Compound; Symmetry; Case; Functional; Remark; Result
Sc2TiRu3Si3; #8; arsenic dopant on a silicon site (next to 3 Ru, 4 Sc and 2 Ti), substitution level 1/9; DFT (PBEsol); doubtful: it relaxed to a cell whose proportions differ from the given one's by over 8%; substitution energy -0.3 eV
BaEu2Cu6Al3; #12; -; DFT (PBEsol); -; "density of states within about 0.4 eV of the Fermi level 1.462 states/eV per atom; spin polarisation near the Fermi level 65.76 %; highest zone-centre vibration of the computed cell 334.0 cm⁻¹; largest spin moment on one atom 6.753 μB; energy of mixing from BaCu2Al and EuCu2Al in the R-3m structure 20.22 meV/atom"